FeCoPt (space group Imm2) by SevenNet-l3i5 (machine-learned potential) (remark: doubtful: it relaxed to a cell whose proportions differ from the given one's by over 8%) → formation energy per atom -0.16 eV atom⁻¹
ordered AlSe$_{0.5}$S$_{0.5}$ (space group R3m, #160) by PET-OMAD-S+D3(BJ) (machine-learned potential) → K$_{0}$ 38 GPa